Calculated properties

1. orthorhombic YCo2Ni2Sn in Cmmm, No. 65: DFT-LDA electronic density of states near the Fermi level (within about 0.4 eV) 1.175 states/eV per atom, near-EF spin polarization -37.38 %, maximum site-projected spin moment 0.901 Bohr magnetons
2. monoclinic Cd2PdPtH8 in C2/m, No. 12: r2SCAN meta-GGA ⟨dNN⟩ (Cd site, 12-fold coordination) 2.546 Å
3. Mg2LaAs2 in P-3m1: HSE12 electronic density of states near the Fermi level (within about 0.2 eV) 0.280 states/eV per atom
4. Ba2SrNBi in P4/mmm: GGA-PBEsol bulk modulus B 42 GPa
5. triclinic AgInTeSe in P1, No. 1: PET-OMAD-S (machine-learned potential) transverse elastic wave velocity in the polycrystal 1.793 km s⁻¹, θD^el 207.6 K
6. rhombohedral ordered Mg0.5Cd0.5O in R-3m, No. 166: HSE06+BSE index of refraction n at a wavelength of 589 nm accounting for electron-hole attraction 2.200
7. orthorhombic KCuS in Cmcm, No. 63: r²SCAN+D3(BJ)-ATM lowest Γ-point phonon frequency excluding acoustic modes (imaginary reported as negative) 61.09 cm^-1, average high-frequency dielectric constant 3.649, direction-averaged n(0) 1.910
8. cubic ordered Al0.75Ga0.25N in Pm-3m, No. 221: PET-OMAD-S (machine-learned potential) average lattice thermal conductivity at 300 K 28.76 W m⁻¹ K⁻¹, lattice thermal conductivity (κxx + κyy + κzz)/3 at 300 K with one isotope per element 28.98 W m⁻¹ K⁻¹
9. rhombohedral Ge2Bi2Se5 in R3m, No. 160: rev-vdW-DF2 elastic stiffness constant C44 7.55 GPa, ν (Hill average) 0.333
10. monoclinic Ba3Mg2As4 in C2/m, No. 12, P = 3 GPa: GGA-PBEsol (remark: without LO-TO splitting) highest optical phonon frequency at Γ 285 cm^-1
11. tetragonal Ta7Pt in I4/mmm, No. 139: r2SCAN meta-GGA electronic density of states near the Fermi level (within about 0.2 eV) 0.675 states/eV per atom
12. TiSTe in P-3m1, -4.5% biaxial strain in the (0001) plane, other dimensions held: DFT-LDA electronic density of states near the Fermi level (within about 0.2 eV) 0.502 states/eV per atom, E_strain 42.01 meV per atom, average in-plane stress (tensile positive) -8.025 GPa
13. cubic TaC, -1.6% equibiaxial strain in (110): HSE06 hybrid DFT computed band gap 0.00 eV
14. orthorhombic CuRhF4 in Cmmm, No. 65: r²SCAN+D3(BJ) electronic density of states near the Fermi level (within about 0.2 eV) 0.293 states/eV per atom, maximum site-projected spin moment 0.485 Bohr magnetons
15. monoclinic CdPb3Sn2S6 in Pm, No. 6, P = 1.5 GPa: GGA-PBEsol mean atomic volume 23.5 A^3/atom
16. orthorhombic BaAlIn2Ge in Imm2, No. 44: GGA-PBEsol volumetric mass density 5.953 g/cc, mean nearest-neighbour distance 2.891 Å, unit cell dimension a 4.825 Å, b lattice parameter 4.950 Å, lattice parameter c 10.90 Å, ⟨dNN⟩ (Al site, 4-fold coordination) 2.806 Å